Calculated properties

crystal	system	functional	remark	result
thermal Ru ALD (precursor: Ru(acac)2(CO)2, reactant: B2H6, substrate: Ru(10-11))	doses: 10 Pa for 2 s then 100 Pa for 10 s, with 5 s purges, acac: acetylacetonate	a mean-field microkinetic model on RPBE//rev-vdW-DF2 (worse than guessing on published processes)	this model missed its lab check; the precursor already loosens a ligand as it lands; the model has no sink for the precursor's carbon, so any that stays limits growth; no growth of Ru, with solid B6O favoured; that may be false, as this functional puts deposition too far uphill	net Ru atom uptake per ALD cycle at 100 °C 0.00 atoms/nm²
thermal ALD of RuSi on Ru/Si-terminated CsCl-type RuSi(110) from Ru(Me-amd)2(CO)2, then SiH3N(CH3)2	doses: 10 Pa for 2 s then 100 Pa for 10 s, with 5 s purges, Me-amd: N,N'-dimethylacetamidinate	a mean-field microkinetic model on optB88-vdW//rev-vdW-DF2 (worse than guessing on published processes)	this model missed its lab check; growth from the precursor alone may be false; the model has no sink for the precursor's carbon, so any that stays limits growth; self-limited growth, off the film's composition, with solid C favoured	net Ru atom uptake per ALD cycle at 300 °C 1.4 atoms/nm²; net Si atom uptake per ALD cycle at 300 °C 2.1 atoms/nm²